Simulation summary

| formula | system | functional | energy relative to the unstrained cell [meV/atom] | mean in-plane stress, positive in tension [GPa] |
|---|---|---|---|---|
| sphalerite (ZnS) | -3% (001) biaxial strain, out-of-plane dimension fixed | PET-OMAD-S (machine-learned potential) | 19.09 | -5.670 |